Computed values

1. Y2O2(O2) (C2/m): HSE06, of the electrons alone, at long wavelengths birefringence 0.065, refractive index 1.880
2. trigonal Mg2BeBr6 (magnesium beryllium bromide) (P-31m): r²SCAN, of the electrons alone birefringence 0.121, refractive index 1.852
3. monoclinic TlSbF4 (P2_1/m): HSE06, of the electrons alone, at long wavelengths birefringence 0.058, refractive index 1.611
4. monoclinic TiO(SeO3) (P2_1/c): HSE06, of the electrons alone, at long wavelengths birefringence 0.162, refractive index 1.972
5. tetragonal Cs3HgBr5 (cesium mercury bromide) (I4/mcm): r²SCAN, of the electrons alone, at long wavelengths birefringence 0.023, refractive index 1.752
6. tetragonal potassium tetrabromoplatinate(II) (P4/mmm): r²SCAN, of the electrons alone, at long wavelengths birefringence 0.186, refractive index 1.740
7. orthorhombic SnP2Se6 (Fdd2): r²SCAN, of the electrons alone, at long wavelengths birefringence 0.508, refractive index 2.528
8. NaZnScSe3 (Pnma): r²SCAN, of the electrons alone, at long wavelengths birefringence 0.436, refractive index 2.521
9. TlSc(SO4)2 (P-3m1): r²SCAN, of the electrons alone, at long wavelengths birefringence 0.019, refractive index 1.684
10. triclinic HgVO3 (mercury vanadium oxide) (P-1): r²SCAN, of the electrons alone birefringence 0.462, refractive index 2.406
11. monoclinic Rb2BiSbTe4 (P2/m): r²SCAN, of the electrons alone, at long wavelengths birefringence 1.238, refractive index 3.270
12. monoclinic TaO2(ClO2) (C2): r²SCAN, of the electrons alone, at long wavelengths birefringence 0.266, refractive index 2.038